Simulation summary

Q: What does PBEsol ΔSCF on r2SCAN+rVV10 geometries give for a C atom (in C9H23HfN2O; bonded to 3 H and C; one of 4 alike) of the adsorbed product of the step O-Hf(NEtMe)3* + iPrOH → O-Hf(NEtMe)2(OiPr)* + HNEtMe (earlier: Hf(NEtMe)4 binds at O-H and loses NEtMe as HNEtMe) on (101) face of alpha-cristobalite SiO$_{2}$ carrying 4.9 hydroxyls per square nanometre as single silanols (coverage 0.61 per nm²) (remark: not checked against measurements; the product may have lower forms)?
A: The core-level C 1s binding-energy shift (relative to C bonded to 3 H and C in gaseous iPrOH, a mean over 2 such atoms) is -0.81 eV.

Task: estimate the r2SCAN result for a Zn atom (bonded to 4 O; to 5 O without the defect; 2.87 Å from the defect) at interstitial H (charge -1; as H on metal; nearest metals In at 1.8 Å, In at 2.0 Å, Zn at 2.9 Å, Zn at 3.1 Å and In at 3.4 Å) in amorphous indium-zinc oxide (2:1 In:Zn) (remark: not checked against measurements; a learned potential made the glass; usually not the lowest form at this charge; without the cell's charged background, about 0.2 eV higher per unit of positive charge; with the core hole its sign may differ).
Answer: initial-state Zn 1s binding-energy shift (relative to its element's mean in the defect-free film) 0.17 eV and initial-state Zn 1s binding-energy shift (relative to the same atom without the defect) -0.05 eV

Q: What does PBEsol give for Mo randomly substituted for Ti in NTi (Fm$\bar{3}$m) (2.9 per 100 lattice sites, or 6% of the Ti sites)?
A: The density of states at the Fermi level is 0.40 states/(eV atom).

Q: What does r2SCAN give for an O atom (bonded to 1 Ga and 3 Zn; 3.28 Å from the defect) at interstitial H (charge -1; as a hydroxyl; nearest metals Zn at 2.3 Å, Zn at 2.4 Å, Ga at 2.6 Å, Zn at 2.9 Å and Ga at 2.9 Å) in amorphous gallium-zinc oxide (1:1 Ga:Zn) (remark: such values missed their lab check; a learned potential made the glass; metals trap two of the electrons; includes a lasting rearrangement of the glass)?
A: The quadrupole coupling C_Q of ¹⁷O is -2.54 MHz and the field-gradient asymmetry η is 0.76.

Task: estimate the HSE06 result for an In vacancy near the interface of pseudomorphic In0.5Ga0.5As on InP(001) (5.1 Å into the In0.5Ga0.5As from interface 1, at a site bonded to 4 As) (remark: one site in one model; one charge is only metastable; this method missed its lab check).
Answer: transition level above valence band of In0.5Ga0.5As (-2/-3) 0.58 eV, transition level below conduction band of In0.5Ga0.5As (-2/-3) -0.07 eV, transition level above valence band of InP (-2/-3) 1.05 eV and transition level below conduction band of InP (-2/-3) 0.28 eV

Q: What does r2SCAN on HSE06 geometries give for the oxygen-magnesium pair (O$_{\mathrm{C}}$–Mg$_{\mathrm{C}}$) in C (Fd$\bar{3}$m) (charge +2, spin 1, about C3v symmetry) (remark: such values missed their lab check; not corrected for spin contamination)?
A: The zero-field splitting D (spin-spin part only) is 2128 MHz and the size of the zero-field splitting E (spin-spin part only) is 0.00 MHz.

Task: estimate the optB88-vdW//rev-vdW-DF2 result for Ta(CH$_{3}$O)$_{2}$(NH$_{2}$)(ads) → Ta(CH$_{3}$O)$_{2}$(NH)(ads) + H(ads) on ε-TaN(10$\bar{1}$1) (N termination) (remark: the same calculation in rev-vdW-DF2 missed its lab check; the barrier may be too low, as DFT didn't follow the whole path).
Answer: activation barrier from the adsorbed reactant 0.64 eV

Task: estimate the DD-r2SCAN result for the lithium-hafnium pair (Li$_{\mathrm{Ga}}$–Hf$_{\mathrm{Ga}}$) in beta-Ga$_{2}$O$_{3}$ (C2/m) (in its lowest form at each charge) (remark: not checked against measurements).
Answer: relaxation volume (charge 0) 10.7 Å³

Q: What does PBEsol on HSE06 geometries give for the vacancy-sulfur pair (v$_{\mathrm{N}}$–S$_{\mathrm{N}}$) in wurtzite AlN (charge -1, spin 1/2, about C1 symmetry, nucleus: Al with 4 N at 1.86 to 1.90 Å, 6.07 Å from the atom with the most spin)?
A: The quadrupole coupling eQVzz/h of ²⁷Al is -4.06 MHz and the net spin on the atom (in its Voronoi cell) is 0.009 electrons.

Q: What does r2SCAN give for an O atom (bonded to 1 In and 2 Ga; 3.81 Å from the defect) at an O vacancy with one H 2.3 Å away (charge -1; as H on metal; the missing O was bonded to 3 In; the metals nearest to the vacant site are In at 1.5 Å, In at 1.9 Å, In at 2.3 Å, In at 3.1 Å and In at 3.5 Å) in amorphous In-Ga-Zn oxide (In:Ga:Zn = 10:1:1) (remark: not checked against measurements; a learned potential made the glass; it may ionize in a larger cell; metals trap two of the electrons, and in HSE06 such forms are almost never as stable as charge +1; without the cell's charged background, about 0.2 eV higher per unit of positive charge; with the core hole its sign may differ)?
A: The initial-state O 1s binding-energy shift (relative to its element's mean in the defect-free film) is -0.01 eV and the initial-state O 1s binding-energy shift (relative to the same atom without the defect) is -0.08 eV.

Q: What does r2SCAN ΔSCF on r2SCAN+rVV10 geometries give for a Si atom (in Cl5Si2; bonded to 2 Cl and Si, and to 3 O of the surface) of the adsorbed product of the step O-H* + Si2Cl6 → O-Si(SiCl3)Cl2* + HCl (SiCl3 = trichlorosilyl) on monoclinic HfO$_{2}$(001) hydroxylated to 7.6 bridged OH groups/nm² (coverage 0.95 per nm²) (remark: its lab check passed, but had no case like this; the product may have lower forms)?
A: The core-level Si 2p3/2 binding energy (from the vacuum level of the adsorbate-free surface, calibrated to one measured line) is 107.20 eV.

Q: What does HSE06 ΔSCF give for an O atom (bonded to 4 Hf at 2.05 to 2.64 Å; 3.0 Å from the defect's centre; 5.6 Å into the amorphous HfO2 from the other interface) at an O vacancy with added F (charge +1; 5.5 Å into the amorphous HfO2 from the interface) in a stack of amorphous HfO$_{2}$/amorphous In$_{2}$O$_{3}$ heterostructure (remark: atoms' shifts narrowly missed their lab check; one small model of the interface; includes this model's interface dipole)?
A: The core-level O 1s binding-energy shift (relative to the mean line inside the amorphous In2O3 without the defect) is 0.20 eV.